Hf2SiPTe2 (P-4m2) / r²SCAN+D3(BJ) (remark: without LO-TO splitting) / top zone-centre optical mode: 379 cm⁻¹
Ag2TeI6 (R-3) / DFT-LDA / enthalpy of formation: -0.5 eV atom⁻¹
AgLa2Y (P4mm) / GGA-PBEsol (remark: without LO-TO splitting) / top zone-centre optical mode: 118 cm⁻¹
SrAlInSnO6 (R3, no. 146), -1% biaxial strain in the (11-20) plane / r²SCAN+D3(BJ) / computed minimum direct band gap: 3.622 eV
RbIn2TlSe4 (P-6m2, no. 187) / PET-MAD-S 1.6 (machine-learned potential) / B_0: 41 GPa
langasite-type Ca3Al3Si2NbO14 / SevenNet-l3i5 (machine-learned potential) / enthalpy of formation: -3.0 eV atom⁻¹
ScCuIn (F-43m) / HSE / DOS within ~0.2 eV of E_F: 0.845 states/eV per atom / mean Fermi velocity ⟨v_F⟩: 3.686 10⁵ m/s
AuCoSe2 (P63/mmc), on the lattice of AuCoS2 / PET-MAD-S 1.6 (machine-learned potential) / lowest q = 0 optical phonon frequency ν_opt (minus sign if imaginary): -33.64 cm⁻¹